crystal  symmetry  case  method  result
Fe3SnGe2  P6/mmm, no. 191  -  r²SCAN, harmonic  softest optical mode frequency at the Γ point (r2SCAN, negative for an unstable mode) 85 cm^-1; max. phonon frequency at q = 0 (r2SCAN, without NAC) 291 cm^-1; DFT (r2SCAN) frequency of the lowest-lying period-doubling lattice mode (imaginary taken as negative) 50 cm^-1; largest-magnitude imaginary frequency in the r2SCAN phonon spectrum (shown as negative, 0 if none) 0 cm^-1; highest r2SCAN phonon frequency 291 cm^-1; mean phonon wavenumber at the r²SCAN level 177 cm^-1
ReCoBe  Imma, no. 74  -  r²SCAN+DMFT at 600 K with a fixed double counting, paramagnetic  paramagnetic DMFT band gap 0.0 eV; DMFT local moment μ_loc (instantaneous) 1.364 Bohr magnetons
Ca6HfSe8  Fm-3m, no. 225  -  r²SCAN+rVV10  modulus of elasticity in shear 33 GPa; Young's modulus 80 GPa
2H-MoTe2  -  light: 520, lifetime: 1, gap: G0W0, bands: semilocal  a photovoltaic cell's simulation (drift-diffusion, with G0W0's gap and AMSET on r²SCAN's bands)  optical-to-electrical conversion efficiency under 520 nm laser irradiation 19.1 %; open-circuit voltage (VOC) at a laser wavelength of 520 nm 0.60 V; Jsc/Pin (520 nm laser) 419 mA/W; FF (laser, λ = 520 nm) 76 %
Gd2Ni(SO4)2(TeO3)2  P-1  -  r²SCAN+U  modulus of elasticity in shear 27 GPa; Young's modulus 69 GPa
Li2TiTeO6  Pnn2  (100) surface  r2SCAN  surface formation energy 1.03 J/m2
ZnMnS2  P3m1, no. 156  -  r²SCAN+U  magnetic moment per atom 0.00 Bohr magnetons per atom
Y2Ru  Pnma, no. 62  -  r2SCAN  formation energy from the elements -0.28 eV/atom